DFT-r2SCAN predicts that a (0001) slab of TaNb$_{2}$Co$_{9}$ (~12 Å thick, indexed on the ordered crystal's axes, outermost Co replaced by Ir) has a work function of 5.2 eV.

DFT-r2SCAN predicts that HfGe$_{2}$SiO$_{8}$ in C2/m has a lattice constant a of 8.776 Å, a lattice constant b of 5.899 Å and a lattice constant c of 4.476 Å.

PBEsol+DMFT predicts that the point defect Ge$_{\mathrm{Co}}$ in hcp cobalt (6.25% Ge doping) has a largest lasting moment of a d shell in the paramagnet of 0.660 μB and a largest instantaneous moment of a d shell of 1.589 μB.

DFT-r2SCAN predicts that Ti2Ga in Cmcm has a density of states within about 0.4 eV of the Fermi level of 0.935 states/eV per atom.

HSE12s+SOC predicts that a (100) film of PtTe5 (about 10 Å thick) has a density of states within about 0.2 eV of the Fermi level of 0.502 states/eV per atom.

MS0 predicts that the neutral point defect Te$_{\mathrm{Li}}$ in LiNbTe$_{2}$ in P6$_{3}$/mmc (calculated in a cell of 32 atoms) (remark: doubtful) has a net spin moment of the cell of 1.003 μB and a largest spin moment on one atom of 0.217 μB.

rSCAN predicts that the point defect Sb$_{\mathrm{S}}$ (4-fold site) in Ba$_{2}$Cu$_{3}$VS$_{6}$ in C2/c (substitution level 1/12) (remark: doubtful: it includes the strain energy of another functional's geometry) has a substitution energy of 2.4 eV.

HSE06+D3 gives ordered GeGaBiSe$_{0.5}$S$_{0.5}$ in Pm a volume of 28 Å³ per atom.

PBEsol+DMFT gives the neutral point defect Vac$_{\mathrm{Hf}}$ in ordered Hf$_{0.5}$Ti$_{0.5}$MoN$_{2}$ in C2/m (calculated in a cell of 32 atoms) a largest lasting moment of a d shell in the paramagnet of 0.195 μB and a largest instantaneous moment of a d shell of 1.688 μB.

DFT-HSE06 gives AuSn$_{5}$P$_{4}$ in I4/mmm (remark: doubtful: it includes the strain energy of another functional's geometry) an energy of formation of 0.0 eV per atom.

optPBE-vdW predicts that the point defect Pt$_{\mathrm{Ru}}$ in BaRu$_{4}$Sb$_{12}$ in Im-3 (substitution level 1/8) has a density of states within about 0.4 eV of the Fermi level of 0.444 states/eV per atom.

MS-B86bl predicts that HfIn$_{2}$(001) in I4$_{1}$/amd (d$_{slab}$ = 20.1 Å) has a density of states within about 0.2 eV of the Fermi level of 0.364 states/eV per atom.